Computed values

Formula & Space group & Theory & Enthalpy of formation [eV atom⁻¹] \\
\hline
Fe2Co4NiCu & No. 139 & DFT-r2SCAN & 0.01 \\
Na2ZnS2 & No. 115 & DFT-HSE06 & -1.04 \\